β-Ga2O3 (C2/m) with Ce on 1.67% of the Ga sites (6.3×10²⁰ cm⁻³), periodic array of neutral dopants, site beside 6 O, at the undoped r2SCAN lattice, no spin-orbit coupling; r2SCAN (remark: not checked against measurements; dopant states pin the Fermi level, so the carrier count is an estimate); proportion of the CBM wavefunction residing on Ce: 0.3 %; conduction band edge spin splitting (minority minus majority): 0.002 eV